DFT results

- YCoGa5 (space group P4/mmm, no. 123): r2SCAN elastic shear modulus 61.3 GPa, modulus of elasticity in tension 152 GPa
- YSn2 (space group Cmcm): r2SCAN elastic shear modulus 40 GPa, modulus of elasticity in tension 100 GPa
- MgZr2N3 (space group Immm): r2SCAN elastic shear modulus 162 GPa, modulus of elasticity in tension 392 GPa
- PrB3O6 (space group C2/c): r²SCAN+rVV10 elastic shear modulus 61 GPa, modulus of elasticity in tension 160 GPa
- CsBi2CdO6 (space group P-1): r²SCAN+rVV10 elastic shear modulus 16 GPa, modulus of elasticity in tension 43 GPa
- RbCrO2 (space group R-3m, no. 166): PBE elastic shear modulus 67 GPa, modulus of elasticity in tension 166 GPa
- NiPd6Zn2Tl (space group P4/nmm, no. 129): r2SCAN elastic shear modulus 45 GPa, modulus of elasticity in tension 124 GPa
- Al2Si2O7 (space group P-1, no. 2): r2SCAN elastic shear modulus 89.1 GPa, modulus of elasticity in tension 224 GPa
- LuAcBe2Si2 (space group P6_3/mmc, no. 194): r2SCAN elastic shear modulus 73.7 GPa, modulus of elasticity in tension 172 GPa
- V2OsIr2Zn (space group P-4m2, no. 115): r2SCAN elastic shear modulus 92 GPa, modulus of elasticity in tension 249 GPa
- full-Heusler Ru2TiGa: r2SCAN elastic shear modulus 98.7 GPa, modulus of elasticity in tension 259 GPa
- CaAgAs (space group P-62m, no. 189): r²SCAN+rVV10 elastic shear modulus 43 GPa, modulus of elasticity in tension 106 GPa
- Ni5Be3 (space group P4/mmm): r2SCAN elastic shear modulus 87 GPa, modulus of elasticity in tension 229 GPa
- BaPbMn2O6 (space group P63/mmc): PBE elastic shear modulus 59.6 GPa, modulus of elasticity in tension 154 GPa
- Zr4MoBeSi2 (space group I4/mcm, no. 140): r2SCAN elastic shear modulus 77 GPa, modulus of elasticity in tension 195 GPa
- γ-Na2UF6: r2SCAN elastic shear modulus 25 GPa, modulus of elasticity in tension 64 GPa
- CsNO3 (space group P6_3mc, no. 186): r²SCAN+rVV10 elastic shear modulus 6 GPa, modulus of elasticity in tension 17 GPa
- LaGaAl3 (space group I4mm): r2SCAN elastic shear modulus 33 GPa, modulus of elasticity in tension 88 GPa
- orthorhombic perovskite YScO3: r2SCAN elastic shear modulus 89 GPa, modulus of elasticity in tension 230 GPa
- U2O3Cl4 (space group C2/m): r²SCAN+rVV10 elastic shear modulus 24 GPa, modulus of elasticity in tension 61 GPa
- V2CrBC2 (space group Cmcm): PBE elastic shear modulus 210 GPa, modulus of elasticity in tension 511 GPa
- LaEuON (space group P4/mmm, no. 123): r2SCAN elastic shear modulus 71 GPa, modulus of elasticity in tension 177 GPa
- ThSbTe (space group P4/nmm, no. 129): r2SCAN elastic shear modulus 34.5 GPa, modulus of elasticity in tension 89 GPa
- LiSrN (space group P4_2/mmc, no. 131): r2SCAN elastic shear modulus 29 GPa, modulus of elasticity in tension 76 GPa